{"formula": "Re_Mo defect in freestanding single-layer 2H-MoS2 at −2% biaxial strain", "xc": "r²SCAN+rVV10", "remark": "a lower bound, as the guest's own compounds aren't counted; not checked against measurements", "formation energy when neutral (Mo-rich, with Re from hcp Re) [eV]": 2.00, "formation energy when neutral (S-rich, with Re from hcp Re) [eV]": -0.73}
{"formula": "isolated Zr adatom on an unsupported 1T-ZrSe2 monolayer", "xc": "DFT-HSE06", "remark": "depends on the cell's size; not checked against measurements", "formation energy when neutral (from hcp Zr) [eV]": 0.69, "formation energy when neutral (Zr-rich) [eV]": 0.69, "formation energy when neutral (Se-rich) [eV]": 5.39}
{"formula": "hydrogen atom replacing selenium in a free-standing 1T-SnSe2 monolayer", "xc": "DFT-HSE06", "remark": "depends on the cell's size; not checked against measurements", "formation energy when neutral (from H2 gas and solid Se) [eV]": 1.72}
{"formula": "boron atom replacing sulfur in a free-standing 1T-HfS2 monolayer", "xc": "rev-vdW-DF2", "remark": "depends on the cell's size; a lower bound, as the guest's own compounds aren't counted; not checked against measurements", "formation energy when neutral (Hf-rich, with B from α-B) [eV]": 2.87, "formation energy when neutral (S-rich, with B from α-B) [eV]": 5.23}
{"formula": "substrate-free 1L 2H-WS2 with one O adatom", "xc": "DFT-HSE06", "remark": "not checked against measurements", "formation energy when neutral (from O2 gas) [eV]": -0.19}
{"formula": "substitutional Hf on the Se site in freestanding 2H-WSe2 monolayer", "xc": "rev-vdW-DF2", "remark": "not checked against measurements", "formation energy when neutral (from hcp Hf and solid Se) [eV]": 2.89}
{"formula": "substrate-free 1L 2H-MoTe2 with one Cl adatom", "xc": "rev-vdW-DF2", "remark": "not checked against measurements", "formation energy when neutral (from Cl2 gas) [eV]": -0.08}
{"formula": "tellurium atom replacing sulfur in a free-standing 1T-ZrS2 monolayer", "xc": "rev-vdW-DF2", "remark": "not checked against measurements", "formation energy when neutral (from solid Te and α-S) [eV]": 1.17}
{"formula": "substrate-free 1L h-BN with one adsorbed Sc atom", "xc": "DFT-HSE06", "remark": "not checked against measurements", "formation energy when neutral (from hcp Sc) [eV]": 3.51}
{"formula": "Ti on Se's site in free-standing monolayer 1T-PtSe2", "xc": "r²SCAN+rVV10", "remark": "depends on the cell's size; the same atoms are lower as another defect; a lower bound, as the guest's own compounds aren't counted; not checked against measurements", "formation energy when neutral (Pt-rich, with Ti from hcp Ti) [eV]": 0.15, "formation energy when neutral (Se-rich, with Ti from hcp Ti) [eV]": 0.68}
{"formula": "B interstitial impurity inside a free-standing trigonal-prismatic (2H) MoSe2 monolayer", "xc": "r²SCAN+rVV10", "remark": "not checked against measurements", "formation energy when neutral (from α-B) [eV]": 2.79}
{"formula": "Br on Se's site in free-standing monolayer InSe", "xc": "DFT-HSE06", "remark": "depends on the cell's size; not checked against measurements", "formation energy when neutral (from solid Br and solid Se) [eV]": 1.11}
{"formula": "S on Sn's site in free-standing monolayer 1T-SnS2", "xc": "rev-vdW-DF2", "remark": "not checked against measurements", "formation energy when neutral (from α-S and α-Sn) [eV]": 2.75, "formation energy when neutral (Sn-rich) [eV]": 3.31, "formation energy when neutral (S-rich) [eV]": 1.65}
{"formula": "Sb_Sn in free-standing puckered monolayer SnS", "xc": "r²SCAN+rVV10", "remark": "not checked against measurements", "formation energy when neutral (from solid Sb and α-Sn) [eV]": 1.48}
{"formula": "O2 on Se's site in free-standing monolayer PdSe2 (pentagonal)", "xc": "DFT-HSE06", "remark": "a hybrid suits the metal reservoir poorly; a lower bound, as the guest's own compounds aren't counted; not checked against measurements", "formation energy when neutral (Se-rich, with O from O2 gas) [eV]": 0.00, "formation energy when neutral (Pd-rich, with O from O2 gas) [eV]": -0.65}
{"formula": "isolated Sb adatom on an unsupported 1T-HfSe2 monolayer", "xc": "DFT-HSE06", "remark": "not checked against measurements", "formation energy when neutral (from solid Sb) [eV]": 2.21}